Formula  Symmetry  System  Functional  Remark  Maximum zone-center phonon frequency (no LO-TO splitting) [cm-1]
C<sub>4</sub>H<sub>12</sub>I<sub>4</sub>N<sub>2</sub>  P-1, #2  8 GPa  PBEsol  without LO-TO splitting  3057
Li<sub>3</sub>AcSb<sub>2</sub>  P-3m1, #164  -  SevenNet-l3i5 (machine-learned potential)  without LO-TO splitting  334
CoPtCu<sub>6</sub>  P-6m2, #187  -  PBEsol  without LO-TO splitting  260
MnCr5  Cmmm  -  PBEsol  without LO-TO splitting  327